{"compound": "Cu₂InFeSe₄", "space_group": "I4̄2m", "method": "r²SCAN", "DOS within ~0.2 eV of E_F [states/eV per atom]": 0.287, "degree of spin polarisation around E_F [%]": -5.99, "largest single-site spin moment (m_max) [μ_B]": 3.600}
{"compound": "ScTi", "space_group": "Pmma", "method": "PBEsol+DMFT", "highest long-lived on-site d-electron moment in the paramagnetic (PM) phase [μ_B]": 0.273, "largest instantaneous d-shell magnetic moment [μ_B]": 1.712, "m*/m_band": 1.178}